Simulation summary

According to mBJ, ordered In₀.₅Ga₀.₅Se in I222 has a hole mass (harmonic mean over directions) of 0.505 m_e.
According to SevenNet-l3i5 (machine-learned potential), Ti2Ga2SnGe in P4mm (+1% uniaxial strain along [110], other dimensions held) has an energy relative to the unstrained cell of 0.570 meV/atom and a uniaxial stress, positive in tension of 0.999 GPa.